DFT results

## Ni3Cu3Sn2 (R3m, no. 160)
rev-vdW-DF2 results
density of states within about 0.2 eV of the Fermi level: 0.448 states/eV per atom

## W3Al5 (Pmmm, no. 47)
PBEsol results
density of states within about 0.2 eV of the Fermi level: 0.496 states/eV per atom

## PdPtTe2 (R3m, no. 160)
LDA results
density of states within about 0.2 eV of the Fermi level: 0.482 states/eV per atom
mean Fermi velocity: 7.949 10⁵ m/s

## Sr2RuTiO6 (P4/mmm, no. 123), at 8 GPa
PBE results
remark: doubtful
density of states within about 0.2 eV of the Fermi level: 0.332 states/eV per atom
spin polarisation near the Fermi level: 20.90 %
largest spin moment on one atom: 0.453 μB

## Pt6TaGeSi (P-6, no. 174)
r2SCAN results
density of states within about 0.2 eV of the Fermi level: 0.300 states/eV per atom

## PtAuSn8 (C222, no. 21)
PBE+SOC results
remark: doubtful
density of states within about 0.2 eV of the Fermi level: 0.438 states/eV per atom

## CoCrS2Br2, two-dimensional crystal, -0.5% biaxial strain in its plane
PBE results
remark: doubtful
density of states within about 0.2 eV of the Fermi level: 0.199 states/eV per atom
spin polarisation near the Fermi level: 43.57 %

## WSiC2 (P3m1), +2.25% biaxial strain in the (0001) plane, other dimensions held
PBEsol+SOC results
density of states within about 0.2 eV of the Fermi level: 0.259 states/eV per atom
mean Fermi velocity: 4.503 10⁵ m/s

## Pb2ZrNbO6 (P4mm, no. 99)
PBEsol results
density of states within about 0.2 eV of the Fermi level: 0.434 states/eV per atom

## HgPSe2 (R-3m), at 1 GPa
PBE+D3 results
density of states within about 0.2 eV of the Fermi level: 0.483 states/eV per atom
mean Fermi velocity: 6.943 10⁵ m/s

## CaAl2Si2 (P-3m1, no. 164)
PBEsol results
density of states within about 0.2 eV of the Fermi level: 0.147 states/eV per atom
Drude plasma energy (mean over directions): 2.396 eV
Drude plasma energy (along c): 1.863 eV
resistivity times mean free path, ρλ (mean over directions): 48.98 10⁻¹⁶ Ω m²
resistivity times mean free path, ρλ (in the basal plane): 43.21 10⁻¹⁶ Ω m²
resistivity times mean free path, ρλ (along c): 66.85 10⁻¹⁶ Ω m²

## Ru2IrNi2Al5 (P4mm, no. 99), +2.25% biaxial strain in the (001) plane, other dimensions held
PBE results
density of states within about 0.2 eV of the Fermi level: 0.459 states/eV per atom

## Fe3CoPd3 (Cm, no. 8)
PBEsol results
density of states within about 0.2 eV of the Fermi level: 0.890 states/eV per atom
spin polarisation near the Fermi level: -69.86 %
largest spin moment on one atom: 2.841 μB

## Ni2TlAl (P4/mmm, no. 123)
PBE results
density of states within about 0.2 eV of the Fermi level: 0.479 states/eV per atom
mean Fermi velocity: 6.479 10⁵ m/s

## ZnSiSb2 (P3m1)
LDA results
density of states within about 0.2 eV of the Fermi level: 0.281 states/eV per atom

## Ga2NSb (P3m1), on the lattice of Ga2NAs
r²SCAN+rVV10 results
density of states within about 0.2 eV of the Fermi level: 0.253 states/eV per atom
mean Fermi velocity: 5.240 10⁵ m/s